Computed values

ωB97M-V/SMD//B3LYP-D4 with 12 explicit outer waters plus a DLPNO-CCSD(T) correction found without them run on dissociation of aqueous [Ru(NH₂OH)(H₂O)₅]²⁺ into [Ru(NH₂OH)(OH)(H₂O)₄]⁺ and H⁺, ligand, in any protonation state: hydroxylamine (remark: the same calculation in ωB97M-V/SMD missed its lab check; the method's mean absolute error on like measurements is 1.9 log units) finished: −log K_a at 25 °C = 7.6
ωB97M-V/SMD//B3LYP-D4 with 12 explicit outer waters plus a DLPNO-CCSD(T) correction found without them run on the aqueous equilibrium [WOF3(OH)(H2O)] ⇌ [WO2F3(H2O)]⁻ + H⁺ (remark: the same calculation in ωB97M-V/SMD missed its lab check; the method's mean absolute error on like measurements is 1.9 log units) finished: −log K_a at 25 °C = -2.6
ωB97M-V/SMD//B3LYP-D4 with no outer waters and a literature proton hydration energy run on the aqueous equilibrium [Ru(NH3)2(H2O)4]²⁺ ⇌ [Ru(NH3)2(OH)(H2O)3]⁺ + H⁺ (remark: this method missed its lab check; the method's mean absolute error on like measurements is 4.1 log units) finished: −log K_a at 25 °C = 10.3, standard molar Gibbs energy of reaction at 25 °C = 59.0 kJ mol⁻¹
LC-ωPBE-D3(BJ)/SMD//B3LYP-D4 with no outer waters and a literature proton hydration energy run on the aqueous equilibrium [Co(NH3)5(H2O)]³⁺ ⇌ [Co(NH3)5(OH)]²⁺ + H⁺ (remark: the same calculation in ωB97M-V/SMD missed its lab check; the method's mean absolute error on like measurements is 4.1 log units) finished: −log K_a at 25 °C = 4.5
DLPNO-CCSD(T)/CBS//B3LYP-D4 plus ωB97M-V/SMD solvation with no outer waters and a literature proton hydration energy run on dissociation of aqueous [Pd(NH₃)(H₂O)₃]²⁺ into [Pd(NH₃)(OH)(H₂O)₂]⁺ and H⁺ (remark: the same calculation in ωB97M-V/SMD missed its lab check; the method's mean absolute error on like measurements is 4.4 log units) finished: −log K_a at 25 °C = 0.0
r2SCAN-D4/SMD//B3LYP-D4 with no outer waters and a literature proton hydration energy run on [GeF₄(OH)(H₂O)]⁻ = [GeF₄(OH)₂]²⁻ + H⁺ (aqueous) (remark: the same calculation in ωB97M-V/SMD missed its lab check; the method's mean absolute error on like measurements is 4.0 log units) finished: −log K_a at 25 °C = 7.5
ωB97M-V/SMD//B3LYP-D4 with 12 explicit outer waters run on dissociation C₇H₅NO₄ ⇌ C₇H₄NO₄⁻ + H⁺ in water, ligand, in any protonation state: dipicolinate (remark: the method's mean absolute error on like measurements is 1.1 log units) finished: −log K_a at 25 °C = 0.6, standard molar Gibbs energy of reaction at 25 °C = 3.3 kJ mol⁻¹
ωB97M-V/SMD//B3LYP-D4 with 12 explicit outer waters plus a DLPNO-CCSD(T) correction found without them run on deprotonation of C₃H₅N₂⁺ to C₃H₄N₂ and H⁺ in aqueous solution, ligand, in any protonation state: imidazole (remark: the method's mean absolute error on like measurements is 1.0 log units) finished: −log K_a at 25 °C = 6.3
DLPNO-CCSD(T)/CBS//B3LYP-D4 plus ωB97M-V/SMD solvation with no outer waters and a literature proton hydration energy run on the aqueous equilibrium C2H4O2 ⇌ C2H3O2⁻ + H⁺, ligand, in any protonation state: acetate (remark: the same calculation in ωB97M-V/SMD missed its lab check; the method's mean absolute error on like measurements is 3.2 log units) finished: −log K_a at 25 °C = 9.0
LC-ωPBE-D3(BJ)/SMD//B3LYP-D4 with no outer waters and a literature proton hydration energy run on aqueous-phase conversion of [Cu(HSO₄)(H₂O)₅]⁺ to [Cu(SO₄)(H₂O)₅] with release of H⁺, ligand, in any protonation state: sulfate (remark: the same calculation in ωB97M-V/SMD missed its lab check; the method's mean absolute error on like measurements is 4.1 log units) finished: −log K_a at 25 °C = -1.2
PBE0-D3(BJ)/SMD//B3LYP-D4 with 12 explicit outer waters run on the aqueous equilibrium [AuCl(H2O)3]²⁺ ⇌ [AuCl(OH)(H2O)2]⁺ + H⁺ (remark: the same calculation in ωB97M-V/SMD missed its lab check; the method's mean absolute error on like measurements is 2.2 log units) finished: −log K_a at 25 °C = -3.0
LC-ωPBE-D3(BJ)/SMD//B3LYP-D4 with no outer waters and a literature proton hydration energy run on aqueous equilibrium [SiF(OH)4]⁻ ⇌ [SiO2F(OH)]²⁻ + H2O + H⁺ (remark: the same calculation in ωB97M-V/SMD missed its lab check; the method's mean absolute error on like measurements is 4.1 log units) finished: −log K_a at 25 °C = 23.8
DLPNO-CCSD(T)/CBS//B3LYP-D4 plus ωB97M-V/SMD solvation with no outer waters and a literature proton hydration energy run on dissociation of aqueous [Pd(C₃H₄N₂)(H₂O)₃]²⁺ into [Pd(C₃H₄N₂)(OH)(H₂O)₂]⁺ and H⁺, ligand, in any protonation state: pyrazole (remark: the same calculation in ωB97M-V/SMD missed its lab check; the method's mean absolute error on like measurements is 4.4 log units) finished: −log K_a at 25 °C = -1.5
ωB97M-V/SMD//B3LYP-D4 with 12 explicit outer waters run on [WO₂(C₆H₄O₂)(OH)(H₂O)]⁻ = [WO₃(C₆H₄O₂)(H₂O)]²⁻ + H⁺ (aqueous), ligand, in any protonation state: catecholate (remark: this method missed its lab check; the method's mean absolute error on like measurements is 1.6 log units) finished: −log K_a at 25 °C = 7.0, standard molar Gibbs energy of reaction at 25 °C = 39.8 kJ mol⁻¹
LC-ωPBE-D3(BJ)/SMD//B3LYP-D4 with no outer waters and a literature proton hydration energy run on acid dissociation [WOF₄(H₂O)] ⇌ [WOF₄(OH)]⁻ + H⁺ in water (remark: the same calculation in ωB97M-V/SMD missed its lab check; the method's mean absolute error on like measurements is 4.1 log units) finished: −log K_a at 25 °C = -3.6
PBE0-D3(BJ)/SMD//B3LYP-D4 with no outer waters and a literature proton hydration energy run on formation of neutral [Cu(C₃H₄N₂)(OH)] plus H₂O and H⁺ from the [Cu(C₃H₄N₂)(H₂O)₂]⁺ cation in water, ligand, in any protonation state: imidazole (remark: the same calculation in ωB97M-V/SMD missed its lab check; the method's mean absolute error on like measurements is 4.1 log units) finished: −log K_a at 25 °C = 7.7
r2SCAN-D4/SMD//B3LYP-D4 with no outer waters and a literature proton hydration energy run on dissociation of aqueous [Al(C₅H₇O₂)(H₂O)₄]²⁺ into [Al(C₅H₇O₂)(OH)(H₂O)₃]⁺ and H⁺, ligand, in any protonation state: acetylacetonate (remark: the same calculation in ωB97M-V/SMD missed its lab check; the method's mean absolute error on like measurements is 4.0 log units) finished: −log K_a at 25 °C = 1.5
ωB97M-V/SMD//B3LYP-D4 with no outer waters and a literature proton hydration energy run on formation of neutral [Ce(OH)₄(H₂O)₂] plus H₂O and H⁺ from the [Ce(OH)₃(H₂O)₄]⁺ cation in water (remark: this method missed its lab check; the method's mean absolute error on like measurements is 4.1 log units) finished: −log K_a at 25 °C = 5.2, standard molar Gibbs energy of reaction at 25 °C = 29.4 kJ mol⁻¹
ωB97M-V/SMD//B3LYP-D4 with no outer waters and a literature proton hydration energy run on [Sr(NH₃)(H₂O)₈]²⁺ = [Sr(NH₃)(OH)(H₂O)₅]⁺ + 2 H₂O + H⁺ (aqueous) (remark: this method missed its lab check; the method's mean absolute error on like measurements is 4.1 log units) finished: −log K_a at 25 °C = 13.5, standard molar Gibbs energy of reaction at 25 °C = 76.9 kJ mol⁻¹
ωB97M-V/SMD//B3LYP-D4 with no outer waters and a literature proton hydration energy run on formation of neutral [Cu(OH)₂(H₂O)₃] plus H₂O and H⁺ from the [Cu(OH)(H₂O)₅]⁺ cation in water (remark: this method missed its lab check; the method's mean absolute error on like measurements is 4.1 log units) finished: −log K_a at 25 °C = 7.1, standard molar Gibbs energy of reaction at 25 °C = 40.4 kJ mol⁻¹
DLPNO-CCSD(T)/CBS//B3LYP-D4 plus ωB97M-V/SMD solvation with no outer waters and a literature proton hydration energy run on deprotonation of C₃H₈NO₂⁺ to C₃H₇NO₂ and H⁺ in aqueous solution, ligand, in any protonation state: β-alaninate (remark: the same calculation in ωB97M-V/SMD missed its lab check; the method's mean absolute error on like measurements is 3.2 log units) finished: −log K_a at 25 °C = 5.4
ωB97M-V/SMD//B3LYP-D4 with 12 explicit outer waters run on [Ta(O₂)₂(OH)₂(H₂O)]⁻ = [Ta(O₂)₂(OH)₃]²⁻ + H⁺ (aqueous), ligand, in any protonation state: peroxide (remark: this method missed its lab check; the method's mean absolute error on like measurements is 1.6 log units) finished: −log K_a at 25 °C = 8.6, standard molar Gibbs energy of reaction at 25 °C = 48.9 kJ mol⁻¹
r2SCAN-D4/SMD//B3LYP-D4 with 12 explicit outer waters run on the aqueous equilibrium [Cu(C3H4N2)(H2O)5]²⁺ ⇌ [Cu(C3H4N2)(OH)(H2O)3]⁺ + H2O + H⁺, ligand, in any protonation state: pyrazole (remark: the same calculation in ωB97M-V/SMD missed its lab check; the method's mean absolute error on like measurements is 2.6 log units) finished: −log K_a at 25 °C = 2.5
r2SCAN-D4/SMD//B3LYP-D4 with no outer waters and a literature proton hydration energy run on the aqueous equilibrium [Ti(OH)4(H2O)2] ⇌ [TiO(OH)3]⁻ + 2 H2O + H⁺ (remark: the same calculation in ωB97M-V/SMD missed its lab check; the method's mean absolute error on like measurements is 4.0 log units) finished: −log K_a at 25 °C = 4.5
ωB97M-V/SMD//B3LYP-D4 with no outer waters and a literature proton hydration energy run on the aqueous equilibrium [Ga(C2H7NO)(H2O)4]³⁺ ⇌ [Ga(C2H7NO)(OH)(H2O)3]²⁺ + H⁺, ligand, in any protonation state: ethanolamine (remark: this method missed its lab check; the method's mean absolute error on like measurements is 4.1 log units) finished: −log K_a at 25 °C = -4.2, standard molar Gibbs energy of reaction at 25 °C = -24.0 kJ mol⁻¹
ωB97M-V/SMD//B3LYP-D4 with no outer waters and a literature proton hydration energy run on aqueous equilibrium HF ⇌ F⁻ + H⁺ (remark: this method missed its lab check; the method's mean absolute error on like measurements is 3.0 log units) finished: −log K_a at 25 °C = 11.4, standard molar Gibbs energy of reaction at 25 °C = 64.8 kJ mol⁻¹
ωB97M-V/SMD//B3LYP-D4 with 12 explicit outer waters run on the aqueous equilibrium [Cd(OH)2(H2O)4] ⇌ [Cd(OH)3(H2O)2]⁻ + H2O + H⁺ (remark: this method missed its lab check; the method's mean absolute error on like measurements is 1.6 log units) finished: −log K_a at 25 °C = 13.5, standard molar Gibbs energy of reaction at 25 °C = 77.2 kJ mol⁻¹
PBE0-D3(BJ)/SMD//B3LYP-D4 with 12 explicit outer waters run on acid dissociation [PbF₂(H₂O)] ⇌ [PbF₂(OH)]⁻ + H⁺ in water (remark: the same calculation in ωB97M-V/SMD missed its lab check; the method's mean absolute error on like measurements is 2.2 log units) finished: −log K_a at 25 °C = 7.7
LC-ωPBE-D3(BJ)/SMD//B3LYP-D4 with no outer waters and a literature proton hydration energy run on dissociation of aqueous [Cu(NH₃)(H₂O)₄]²⁺ into [Cu(NH₃)(OH)(H₂O)₃]⁺ and H⁺ (remark: the same calculation in ωB97M-V/SMD missed its lab check; the method's mean absolute error on like measurements is 4.1 log units) finished: −log K_a at 25 °C = 6.3
ωB97M-V/SMD//B3LYP-D4 with 12 explicit outer waters plus a DLPNO-CCSD(T) correction found without them run on acid dissociation [MoO₂(C₄H₅O₆)(OH)(H₂O)] ⇌ [MoO₂(C₄H₄O₆)(OH)(H₂O)]⁻ + H⁺ in water, ligand, in any protonation state: L-tartrate (remark: the same calculation in ωB97M-V/SMD missed its lab check; the method's mean absolute error on like measurements is 1.9 log units) finished: −log K_a at 25 °C = 5.2
ωB97M-V/SMD//B3LYP-D4 with no outer waters and a literature proton hydration energy run on deprotonation of aqueous [Ru(C₃H₄N₂)(H₂O)₅]³⁺ to give [Ru(C₃H₄N₂)(OH)(H₂O)₄]²⁺ and H⁺, ligand, in any protonation state: pyrazole (remark: this method missed its lab check; the method's mean absolute error on like measurements is 4.1 log units) finished: −log K_a at 25 °C = -6.0, standard molar Gibbs energy of reaction at 25 °C = -34.5 kJ mol⁻¹
DLPNO-CCSD(T)/CBS//B3LYP-D4 plus ωB97M-V/SMD solvation with no outer waters and a literature proton hydration energy run on reaction [BiCl₂(H₂O)₆]⁺ ⇌ [BiCl₂(OH)(H₂O)₂] + 3 H₂O + H⁺ in aqueous solution (remark: the same calculation in ωB97M-V/SMD missed its lab check; the method's mean absolute error on like measurements is 4.4 log units) finished: −log K_a at 25 °C = -3.8